When a full inhibitor layer of chlorotrimethylsilane (bound by SiMe3Cl → SiC3H8Cl* + ½ H2) on clean (0001) facet of Ru (grafting density 2.5 molecules/nm², 1.57 nm² simulation cell) is calculated with r2SCAN+rVV10 (remark: a molecule has in effect broken), the mean length of the Si-Ru bonds to the surface is 2.34 Å, the mean length of the C-Ru bonds to the surface is 2.23 Å, the mean length of the Cl-Ru bonds to the surface is 2.55 Å, the mean Bader charge of a molecule's largest adsorbed fragment is -0.40 e and the change in the cell's dipole moment from the uninhibited surface (positive if its positive end points outward) is 1.33 e Å.